First-principles data

## an isolated pair of neutral Tc and Pd atoms, lowest electronic state found, classical scattering by the repulsive part of the potential, by centre-of-mass energy
scalar-relativistic LDA results
remark: not checked against measurements
momentum-transfer cross section (at 100 eV): 4.53 Å²
momentum-transfer cross section (at 300 eV): 3.03 Å²
momentum-transfer cross section (at 1000 eV): 1.79 Å²
momentum-transfer cross section (at 3000 eV): 0.978 Å²

## an isolated pair of neutral F and Sr atoms, lowest electronic state found, classical scattering by the repulsive part of the potential, by centre-of-mass energy
scalar-relativistic Hartree-Fock results
remark: not checked against measurements
momentum-transfer cross section (at 100 eV): 2.80 Å²
momentum-transfer cross section (at 300 eV): 1.68 Å²
momentum-transfer cross section (at 1000 eV): 0.829 Å²
momentum-transfer cross section (at 3000 eV): 0.370 Å²

## isolated neutral Ag–Sb atom pair, lowest electronic state found, classical scattering, repulsive part of the potential, vs. center-of-mass energy
scalar-relativistic PBE0 results
remark: not checked against measurements
momentum-transfer cross section (at 100 eV): 5.39 Å²
momentum-transfer cross section (at 300 eV): 3.54 Å²
momentum-transfer cross section (at 1000 eV): 1.98 Å²
momentum-transfer cross section (at 3000 eV): 1.08 Å²

## isolated neutral B–Ca atom pair, lowest electronic state found, classical scattering, repulsive part of the potential, vs. center-of-mass energy
scalar-relativistic r2SCAN results
remark: not checked against measurements
momentum-transfer cross section (at 100 eV): 1.99 Å²
momentum-transfer cross section (at 300 eV): 1.04 Å²
momentum-transfer cross section (at 1000 eV): 0.409 Å²
momentum-transfer cross section (at 3000 eV): 0.155 Å²

## isolated neutral B–Pd atom pair, lowest electronic state found, classical scattering, repulsive part of the potential, vs. center-of-mass energy
scalar-relativistic PBE0 results
remark: not checked against measurements
momentum-transfer cross section (at 100 eV): 2.27 Å²
momentum-transfer cross section (at 300 eV): 1.37 Å²
momentum-transfer cross section (at 1000 eV): 0.630 Å²
momentum-transfer cross section (at 3000 eV): 0.272 Å²

## an isolated pair of neutral N and Si atoms, lowest electronic state found, classical scattering by the repulsive part of the potential, by centre-of-mass energy
scalar-relativistic r2SCAN results
remark: not checked against measurements; the basis may hold a barely bound electron too tightly
momentum-transfer cross section (at 3000 eV): 0.156 Å²

## isolated neutral Co–La atom pair, lowest electronic state found, classical scattering, repulsive part of the potential, vs. center-of-mass energy
scalar-relativistic LDA results
remark: not checked against measurements
momentum-transfer cross section (at 100 eV): 3.88 Å²
momentum-transfer cross section (at 300 eV): 2.62 Å²
momentum-transfer cross section (at 1000 eV): 1.52 Å²
momentum-transfer cross section (at 3000 eV): 0.814 Å²

## isolated neutral Mo–Tc atom pair, lowest electronic state found, classical scattering, repulsive part of the potential, vs. center-of-mass energy
scalar-relativistic PBE0 results
remark: not checked against measurements
momentum-transfer cross section (at 100 eV): 4.33 Å²
momentum-transfer cross section (at 300 eV): 2.95 Å²
momentum-transfer cross section (at 1000 eV): 1.75 Å²
momentum-transfer cross section (at 3000 eV): 0.929 Å²

## isolated neutral Cr–Cu atom pair, lowest electronic state found, classical scattering, repulsive part of the potential, vs. center-of-mass energy
scalar-relativistic PBE0 results
remark: not checked against measurements
momentum-transfer cross section (at 100 eV): 3.25 Å²
momentum-transfer cross section (at 300 eV): 1.97 Å²
momentum-transfer cross section (at 1000 eV): 1.05 Å²
momentum-transfer cross section (at 3000 eV): 0.551 Å²

## an isolated pair of neutral Na and Sr atoms, lowest electronic state found, classical scattering by the repulsive part of the potential, by centre-of-mass energy
scalar-relativistic ωB97M-V results
remark: not checked against measurements
momentum-transfer cross section (at 100 eV): 3.50 Å²
momentum-transfer cross section (at 300 eV): 1.90 Å²
momentum-transfer cross section (at 1000 eV): 0.936 Å²
momentum-transfer cross section (at 3000 eV): 0.423 Å²

## an isolated pair of neutral Mg and Sb atoms, lowest electronic state found, classical scattering by the repulsive part of the potential, by centre-of-mass energy
scalar-relativistic ωB97M-V results
remark: not checked against measurements; the basis may hold a barely bound electron too tightly
momentum-transfer cross section (at 3000 eV): 0.537 Å²

## isolated neutral Y–Bi atom pair, lowest electronic state found, classical scattering, repulsive part of the potential, vs. center-of-mass energy
scalar-relativistic PBE0 results
remark: not checked against measurements
momentum-transfer cross section (at 100 eV): 5.95 Å²
momentum-transfer cross section (at 300 eV): 3.72 Å²
momentum-transfer cross section (at 1000 eV): 2.09 Å²
momentum-transfer cross section (at 3000 eV): 1.14 Å²